amorphous InGaZnO4 (cooled at 3 K/ps), O atom (bonded to 3 In and 1 Zn; 2.91 Å from the defect) at interstitial H (charge -1; as H on metal; nearest metals In at 1.9 Å, Zn at 1.9 Å, Zn at 2.5 Å, In at 3.2 Å and In at 3.3 Å) by HSE06 on r2SCAN geometries (remark: such values missed their lab check; a learned potential made the glass; usually not the lowest form at this charge; includes a lasting rearrangement of the glass; the sign means little, as η is near 1) -> quadrupole coupling C_Q of ¹⁷O 2.54 MHz
the reaction Ni(CH3NC(CH3)NCH2)* → Ni* + CH3NC(CH3)NCH2* on Al/Ni-terminated NiAl(110) by RPBE//rev-vdW-DF2 -> activation barrier from the adsorbed reactant 0.87 eV